Computed values

Task: estimate the HSE06 on r2SCAN geometries result for a Zn atom (bonded to 3 O; to 4 O without the defect; 3.21 Å from the defect) at interstitial H (charge -1; as a hydroxyl; nearest metals Zn at 2.4 Å, Zn at 2.5 Å, Zn at 2.5 Å, Zn at 2.6 Å and Zn at 2.7 Å) in amorphous In-Zn oxide (In:Zn = 1:5) (remark: such values missed their lab check; a learned potential made the glass; metals trap two of the electrons, and in HSE06 such forms are almost never as stable as charge +1; includes a lasting rearrangement of the glass).
Answer: quadrupole coupling C_Q of ⁶⁷Zn 9.1 MHz

Task: estimate the HSE06 on r2SCAN geometries result for a Zn atom (bonded to 5 O at 1.95 to 2.18 Å) in amorphous indium gallium zinc oxide with an atomic ratio of In:Ga:Zn = 2:1:2 (undefected host, quenched structure no. 2) (remark: such values missed their lab check; a learned potential made the glass).
Answer: quadrupole coupling C_Q of ⁶⁷Zn 6.8 MHz

Q: What does r²SCAN give for a Zn atom (bonded to 3 O and 1 H; to 4 O without the defect; 1.78 Å from the defect) at an O vacancy holding one H (charge -1; as H on metal; the missing O was bonded to 2 In, 1 Ga and 1 Zn; nearest metals Zn at 1.9 Å, Ga at 2.0 Å, In at 2.6 Å, In at 2.8 Å and Ga at 3.2 Å) in amorphous InGaZnO4 of low density (5.53 g/cm³) (remark: such values missed their lab check; a learned potential made the glass; metals trap two of the electrons, and in HSE06 such forms are almost never as stable as charge +1)?
A: The quadrupole coupling C_Q of ⁶⁷Zn is -24.0 MHz and the field-gradient asymmetry η is 0.64.

Q: What does LAK on r2SCAN geometries give for a Zn atom (bonded to 4 O at 1.89 to 2.44 Å) in amorphous indium gallium zinc oxide with an atomic ratio of In:Ga:Zn = 1:1:2 (undefected host, quenched structure no. 5) (remark: such values missed their lab check; a learned potential made the glass)?
A: The quadrupole coupling C_Q of ⁶⁷Zn is 43.6 MHz.

Task: estimate the r²SCAN result for a Zn atom (bonded to 4 O; 3.89 Å from the defect) at an O vacancy (charge 0; the missing O was bonded to 2 Ga and 1 Zn; nearest metals Ga at 1.5 Å, Ga at 1.6 Å, Zn at 2.0 Å, Zn at 2.7 Å and Zn at 3.6 Å) in a-Ga-Zn-O (cation ratio Ga:Zn = 1:2) (remark: such values missed their lab check; a learned potential made the glass).
Answer: quadrupole coupling C_Q of ⁶⁷Zn 12.2 MHz and field-gradient asymmetry η 0.84

Q: What does HSE06 on r2SCAN geometries give for a Zn atom (bonded to 4 O; 3.70 Å from the defect) at an O vacancy holding one H (charge -1; as H on metal; the missing O was bonded to 1 In and 3 Zn; nearest metals Zn at 1.6 Å, Zn at 1.8 Å, In at 2.0 Å, Zn at 2.2 Å and Zn at 3.1 Å) in amorphous In-Ga-Zn oxide (In:Ga:Zn = 5:1:6) (remark: such values missed their lab check; a learned potential made the glass; it may ionize in a larger cell; metals trap two of the electrons, and in HSE06 such forms are almost never as stable as charge +1; the sign means little, as η is near 1)?
A: The quadrupole coupling C_Q of ⁶⁷Zn is -18.9 MHz.

Task: estimate the HSE06 on r2SCAN geometries result for a Zn atom (neighbours O at 1.84, 1.86 and 2.16 Å; nearest metal Ga at 2.82 Å; 2.75 Å from the defect) at an O vacancy (charge +2; the missing O was bonded to 2 In and 2 Zn; nearest metals In at 2.0 Å, In at 2.2 Å, Zn at 2.7 Å, Zn at 3.2 Å and Zn at 3.7 Å) in amorphous In-Ga-Zn oxide (In:Ga:Zn = 1:3:2) (remark: such values missed their lab check; a learned potential made the glass).
Answer: quadrupole coupling C_Q of ⁶⁷Zn -52.8 MHz and field-gradient asymmetry η 0.55

Task: estimate the r²SCAN result for a Zn atom (bonded to 4 O; 3.93 Å from the defect) at interstitial H (charge -1; as a hydroxyl; nearest metals Ga at 2.5 Å, Ga at 2.6 Å, Ga at 2.6 Å, Ga at 2.6 Å and In at 2.6 Å) in amorphous indium gallium zinc oxide with an atomic ratio of In:Ga:Zn = 1:2:1 (remark: such values missed their lab check; a learned potential made the glass; metals trap two of the electrons, and in HSE06 such forms are almost never as stable as charge +1).
Answer: quadrupole coupling C_Q of ⁶⁷Zn -22.1 MHz and field-gradient asymmetry η 0.51

Q: What does HSE06 on r2SCAN geometries give for a Zn atom (bonded to 4 O at 1.91 to 2.06 Å) (the lower in coupling of 2 such) in a-In-Zn-O (cation ratio In:Zn = 1:3) (undefected host, quenched structure no. 4) (remark: such values missed their lab check; a learned potential made the glass)?
A: The quadrupole coupling C_Q of ⁶⁷Zn is -17.3 MHz.

Task: estimate the LAK on r2SCAN geometries result for a Zn atom (bonded to 4 O; 3.17 Å from the defect) (the lower in coupling of 2 such) at an O vacancy holding two H (charge +2; as one H on metal and a hydroxyl; the missing O was bonded to 3 In and 1 Zn; nearest metals Zn at 1.9 Å, In at 2.2 Å, In at 2.2 Å, In at 2.7 Å and Zn at 3.3 Å) in a-In-Zn-O (cation ratio In:Zn = 1:1) (remark: such values missed their lab check; a learned potential made the glass; the structure isn't a minimum in HSE06).
Answer: quadrupole coupling C_Q of ⁶⁷Zn -18.6 MHz

Q: What does LAK on r2SCAN geometries give for a Zn atom (bonded to 3 O; 3.73 Å from the defect) at an O vacancy (charge 0; the missing O was bonded to 4 Zn; nearest metals Zn at 1.4 Å, Zn at 1.9 Å, Zn at 1.9 Å, Ga at 3.3 Å and Zn at 3.5 Å) in a-Ga-Zn-O (cation ratio Ga:Zn = 1:5) (remark: such values missed their lab check; a learned potential made the glass; the sign means little, as η is near 1)?
A: The quadrupole coupling C_Q of ⁶⁷Zn is -45.7 MHz.

Q: What does HSE06 on r2SCAN geometries give for a Zn atom (neighbours O at 1.90, 1.99 and 2.09 Å; H at 1.65 Å; nearest metal Zn at 2.77 Å; 1.65 Å from the defect) at an O vacancy holding one H (charge +1; as H on metal; the missing O was bonded to 1 In, 1 Ga and 2 Zn; nearest metals Zn at 2.0 Å, Zn at 2.0 Å, In at 2.5 Å, Ga at 2.9 Å and Ga at 3.2 Å) in amorphous indium gallium zinc oxide with an atomic ratio of In:Ga:Zn = 3:1:2 (remark: such values missed their lab check; a learned potential made the glass)?
A: The quadrupole coupling C_Q of ⁶⁷Zn is 20.2 MHz and the field-gradient asymmetry η is 0.52.

Q: What does LAK on r2SCAN geometries give for a Zn atom (bonded to 4 O; 3.62 Å from the defect) at interstitial H (charge -1; as a hydroxyl; nearest metals Zn at 2.4 Å, Zn at 2.5 Å, In at 2.5 Å, In at 2.9 Å and In at 3.3 Å) in amorphous In-Ga-Zn oxide (In:Ga:Zn = 5:1:3) (remark: such values missed their lab check; a learned potential made the glass; it may ionize in a larger cell; metals trap two of the electrons, and in HSE06 such forms are almost never as stable as charge +1; includes a lasting rearrangement of the glass)?
A: The quadrupole coupling C_Q of ⁶⁷Zn is 21.5 MHz.

Q: What does r2SCAN with semicore states give for a Zn atom (bonded to 3 O at 1.85 to 1.93 Å) in amorphous indium gallium zinc oxide with an atomic ratio of In:Ga:Zn = 1:3:6 (undefected host, quenched structure no. 2) (remark: such values missed their lab check; a learned potential made the glass)?
A: The quadrupole coupling C_Q of ⁶⁷Zn is 56.7 MHz.

Task: estimate the LAK on r2SCAN geometries result for a Zn atom (bonded to 4 O; 2.39 Å from the defect) at an O vacancy (charge 0; the missing O was bonded to 1 In, 1 Ga and 2 Zn; nearest metals Zn at 1.7 Å, In at 1.7 Å, Ga at 2.0 Å, Zn at 2.4 Å and Zn at 3.5 Å) in amorphous indium gallium zinc oxide with an atomic ratio of In:Ga:Zn = 2:1:3 (remark: such values missed their lab check; a learned potential made the glass; it may ionize in a larger cell; includes a lasting rearrangement of the glass; the sign means little, as η is near 1).
Answer: quadrupole coupling C_Q of ⁶⁷Zn -16.7 MHz

Task: estimate the r²SCAN result for a Zn atom (bonded to 4 O; 3.01 Å from the defect) at interstitial H (charge +1; as a hydroxyl; nearest metals Zn at 2.6 Å, In at 2.6 Å, In at 2.6 Å, Zn at 3.0 Å and Ga at 3.0 Å) in amorphous In-Ga-Zn oxide (In:Ga:Zn = 2:1:1) (remark: such values missed their lab check; a learned potential made the glass).
Answer: quadrupole coupling C_Q of ⁶⁷Zn -24.6 MHz and field-gradient asymmetry η 0.79

Q: What does LAK on r2SCAN geometries give for a Zn atom (with a share of the trapped electrons; neighbours O at 1.91, 2.01 and 2.04 Å; nearest metal Ga at 2.50 Å; 3.28 Å from the defect) at interstitial H (charge -1; as a hydroxyl; nearest metals Zn at 2.5 Å, Zn at 2.5 Å, Zn at 2.5 Å, Zn at 2.6 Å and Zn at 3.1 Å) in amorphous indium gallium zinc oxide with an atomic ratio of In:Ga:Zn = 1:1:4 (remark: such values missed their lab check; a learned potential made the glass; metals trap two of the electrons, and in HSE06 such forms are almost never as stable as charge +1; the sign means little, as η is near 1)?
A: The quadrupole coupling C_Q of ⁶⁷Zn is -11.5 MHz and the field-gradient asymmetry η is 0.98.

Task: estimate the r2SCAN with semicore states result for a Zn atom (bonded to 5 O at 1.98 to 2.35 Å) in a-In-Zn-O (cation ratio In:Zn = 5:1) (undefected host, quenched structure no. 1) (remark: such values missed their lab check; a learned potential made the glass).
Answer: quadrupole coupling C_Q of ⁶⁷Zn -16.0 MHz

Task: estimate the LAK on r2SCAN geometries result for a Zn atom (with a share of the trapped electrons; neighbours O at 1.99, 2.00 and 2.06 Å; nearest metal Ga at 2.43 Å; 1.84 Å from the defect) at an O vacancy (charge 0; the missing O was bonded to 2 Ga and 1 Zn; nearest metals Ga at 1.4 Å, Zn at 1.8 Å, Ga at 2.1 Å, Ga at 3.3 Å and Zn at 3.3 Å) in amorphous Ga-Zn oxide (Ga:Zn = 1:1) (remark: such values missed their lab check; a learned potential made the glass).
Answer: quadrupole coupling C_Q of ⁶⁷Zn -19.6 MHz and field-gradient asymmetry η 0.59

Task: estimate the r²SCAN result for a Zn atom (bonded to 4 O; 3.47 Å from the defect) at an O vacancy holding one H (charge -1; as H on metal; the missing O was bonded to 1 In, 1 Ga and 2 Zn; nearest metals Ga at 1.7 Å, Zn at 2.1 Å, In at 2.5 Å, Zn at 2.9 Å and Zn at 3.5 Å) in amorphous indium gallium zinc oxide with an atomic ratio of In:Ga:Zn = 4:2:3 (remark: such values missed their lab check; a learned potential made the glass; it may ionize in a larger cell; metals trap two of the electrons, and in HSE06 such forms are almost never as stable as charge +1; the sign means little, as η is near 1).
Answer: quadrupole coupling C_Q of ⁶⁷Zn 5.0 MHz and field-gradient asymmetry η 0.93